Within DFT (LDA), NiPdSi (space group P-62m) (remark: doubtful: it includes the strain energy of another functional's geometry) is found to have an energy of mixing from Pd2Si and Ni2Si in the P-62m structure of 115.2 meV/atom.